Simulation summary

Crystal & Space group & System & Theory & Result \\
\hline
MgIrSn$_{2}$ & No. 63 & - & optB86b-vdW & average volume per atom 20.5 Å³/atom \\
AgCu3Mo2Te8 & C2 & - & r²SCAN & shear modulus of elasticity 12 GPa; E 30 GPa \\
Sr$_{3}$AgAsO$_{6}$ & No. 167 & (11$\bar{2}$0) slab & r²SCAN & ionisation energy 3.01 eV \\
Zn6Ti13O32 & P2/m & - & HSE06 & total magnetic moment per atom 0.00 μB per atom \\
BaBi$_{2}$Ru$_{8}$O$_{24}$ & No. 8 & scheme: MBD-FI, parts: layers & HSE06+TS (on r2SCAN+rVV10's structures) & HSE06 exfoliation energy E$_{exf}$ with TS dispersion correction 29.1 meV Å⁻² \\
Ag$_{4}$PbCd$_{2}$SnS$_{8}$ & No. 81 & - & r2SCAN+rVV10 & calculated density 5.23 g cm⁻³; energy relative to competing phases 61 meV atom⁻¹; cohesive energy per atom 3.28 eV per atom \\
CaV$_{2}$O$_{6}$·4H$_{2}$O & No. 2 & - & r²SCAN & bulk modulus 45 GPa \\
KBaPd$_{6}$ & No. 187 & interstitial carbon (C$_{\mathrm{i}}$) & r²SCAN & binding energy for single-C insertion -0.48 eV; V(host + one C atom) − V(host) 20.5 Å3; ΔM$_{tot}$ of the cell on adding one C atom -1.88 μB \\
Na$_{8}$Bi$_{3}$Nb$_{4}$SbO$_{24}$ & No. 146 & - & r²SCAN & formation energy from the elements -2.03 eV per atom \\
HgBeO$_{2}$ & No. 122 & - & r2SCAN+rVV10 & calculated density 9.38 g cm⁻³; energy relative to competing phases 136 meV atom⁻¹; cohesive energy per atom 4.18 eV per atom \\
CoGa$_{3}$(BO$_{3}$)$_{4}$ & No. 148 & - & r²SCAN & total magnetic moment per atom 0.00 μB per atom \\
PtInTe & No. 61 & - & r2SCAN+rVV10 & bulk modulus 102 GPa \\